At the HSE06 hybrid DFT level, a neutral Cu vacancy (8-fold site) in Zr2PdNiCu2Ga2 in P-4m2 (32-atom cell) shows a density of states within about 0.4 eV of the Fermi energy of 0.331 states/eV per atom.
At the r2SCAN meta-GGA level, the Ga(Cu) defect in chalcopyrite copper indium ditelluride (1 in 8) (remark: doubtful: the k-mesh, or the interpolation on it, may be too coarse) shows an a of 6.345 Å and a lattice parameter c of 12.42 Å.
At the optPBE-vdW level, the W(Ga) defect in MAX-phase GaTi2C (1 in 8) shows a density of states within about 0.4 eV of the Fermi energy of 0.542 states/eV per atom.
At the r2SCAN meta-GGA level, a (010) slab of IrY2Si2 in C2/m, No. 12 (6.3 Å film) shows an electron work function of 3.78 eV.